First-principles data

a-InGaZnO4 (cooling rate 3 K/ps), O atom (bonded to 2 In and 2 Zn; 2.96 Å from the defect) at interstitial H (charge +1; as a hydroxyl; nearest metals Zn at 2.4 Å, In at 2.6 Å, In at 2.7 Å, In at 2.8 Å and In at 2.8 Å)
functional: DFT-r2SCAN
remark: such values missed their lab check; a learned potential made the glass
quadrupole coupling C_Q of ¹⁷O: -2.68 MHz
field-gradient asymmetry η: 0.26